DFT results

TiCr2 (space group Fd-3m), at 8 GPa by r2SCAN+rVV10 -> DOS near E_F (about ±0.2 eV) 0.487 states/eV per atom
L12 PdCu3 (space group Pm-3m, no. 221), uniaxial strain ∥ [110]: -0.75% by DFT (r2SCAN) (remark: doubtful: the k-mesh, or the interpolation on it, may be too coarse) -> DOS near E_F (about ±0.2 eV) 0.360 states/eV per atom, Fermi velocity averaged over the Fermi surface 7.304 10⁵ m/s